First-principles data

Within PBEsol+D3(BJ), AgCuAlGaSe$_4$ in No. 6 is found to have a ΔE$_{mix}$ vs. Amm2 AgCuAl$_2$Se$_4$ and Amm2 AgCuGa$_2$Se$_4$ of 1.058 meV/atom.